DFT results

An In atom (neighbours O at 2.13, 2.13, 2.14, 2.20, 2.21 and 2.31 Å; nearest metal Ga at 3.00 Å; 5.85 Å from the defect) at an O vacancy holding one H (charge 0; as H on metal; the missing O was bonded to 1 In and 2 Ga; nearest metals Ga at 1.8 Å, Ga at 1.9 Å, In at 2.5 Å, In at 3.3 Å and Ga at 3.4 Å) in amorphous indium-gallium oxide (1:2 In:Ga) was studied in HSE06 on r2SCAN geometries (remark: not checked against measurements; a learned potential made the glass; this method's Ga and In couplings were 30 to 70% too small in two measured radicals; the isotropic part lacks core polarization; this form is never the stable one in HSE06), where its isotropic hyperfine constant A_iso of ¹¹⁵In equals 57.5 MHz, its A_min(¹¹⁵In) (hyperfine principal value of smallest magnitude) equals 54.5 MHz, its ¹¹⁵In hyperfine coupling tensor principal component (intermediate in magnitude) equals 54.9 MHz and its principal ¹¹⁵In hyperfine coupling constant of greatest magnitude equals 63.1 MHz.